Ti<sub>8</sub>Ta (space group I4/mmm, no. 139)
functional: DFT-r2SCAN
cell volume per atom: 17 Å3/atom

Au<sub>3</sub>Cu (space group P6<sub>3</sub>/mmc, no. 194)
functional: DFT-r2SCAN
a: 5.614 angstrom
unit-cell edge length c: 4.734 angstrom
volumetric mass density: 16.82 g/cc
nearest-neighbor distance averaged over all atoms: 2.776 angstrom
minimum atomic pair distance r<sub>min</sub>: 2.766 angstrom

(101) Cr<sub>2</sub>CoB<sub>2</sub> surface (space group P4/mbm, no. 127), film thickness 9.1 Å
functional: DFT-PBEsol
remark: doubtful
surface energy γ: 4.0 J/m²

(100) TlCu<sub>3</sub>Se<sub>2</sub> surface (space group C2/m, no. 12), film thickness 13.8 Å
functional: DFT-r2SCAN
computed electronic band gap: 0.3 eV

NdTlMo2O8 (space group P4/nnc)
functional: DFT-r2SCAN
remark: doubtful
computed largest energy gap near the Fermi level: 1.049 eV

Cu<sub>2</sub>O (space group Pn-3m, no. 224), beryllium dopant on a copper site (Be<sub>Cu</sub>), 6.25% Be-doped
functional: DFT-HSE06
computed largest energy gap near the Fermi level: 1.452 eV
computed occupied-unoccupied gap: 0.000 eV
measured: undoped Cu2O (Pn-3m): band gap 2.17 eV (0 K, direct)

(001) eta-AuSn<sub>4</sub> surface (space group Ccce, no. 68), film thickness 6.5 Å
functional: DFT-r2SCAN
electron work function: 4.2 eV

Y<sub>3</sub>CBi (space group P6<sub>3</sub>/mmc, no. 194)
functional: DFT-PBEsol
cell volume per atom: 23 Å3/atom

Nb<sub>8</sub>CuRh<sub>7</sub> (space group Fmmm, no. 69), near configuration
functional: DFT-r2SCAN
density of states within about 0.4 eV of the Fermi energy: 0.813 states/eV per atom
pair interaction energy (negative = attractive): 0.044 eV

ScVFe2 (space group P4/mmm), (110) surface, 6.2 Å film
functional: WC
remark: doubtful
net spin moment: 0.4 Bohr magnetons per atom

ordered AlP<sub>0.8</sub>Sb<sub>0.2</sub> (space group R3m, no. 160), arsenic dopant on a phosphorus site (As<sub>P</sub>) (site 1 of 4), on 1 of 12 sublattice sites
functional: DFT-r2SCAN
a: 3.975 angstrom
unit-cell edge length c: 48.88 angstrom
average distance from the impurity site to the 4 nearest atoms: 2.462 angstrom
change in cell volume per atom: 0.714 %

ordered LaP<sub>0.2</sub>Sb<sub>0.8</sub> (space group I4/mmm, no. 139)
functional: vdW-DF2
remark: doubtful: it includes the strain energy of another functional's geometry
formation energy per atom: -1.3 eV atom⁻¹

BeCdSn<sub>2</sub>As<sub>4</sub> (space group I-4, no. 82), bismuth dopant on a tin site (Bi<sub>Sn</sub>) (site 2 of 2), on 1 of 8 sublattice sites
functional: DFT-HSE06
remark: doubtful: it includes the strain energy of another functional's geometry
substitutional energy: 1.5 eV

Si2CGe (space group C2)
functional: rMS-RPBEl
remark: doubtful: it includes the strain energy of another functional's geometry
formation energy per atom: 0.2 eV atom⁻¹

(100) Hf<sub>3</sub>CoGe<sub>2</sub> surface (space group Pnma, no. 62), film thickness 10.5 Å
functional: DFT-r2SCAN
surface energy γ: 1.8 J/m²

Cs<sub>4</sub>Cu<sub>2</sub>SbBi (space group Amm2, no. 38), neutral antimony antisite on the bismuth site (Sb<sub>Bi</sub>), supercell size: 32 atoms
functional: DFT-HSE06
computed largest energy gap near the Fermi level: 1.607 eV
computed occupied-unoccupied gap: 1.607 eV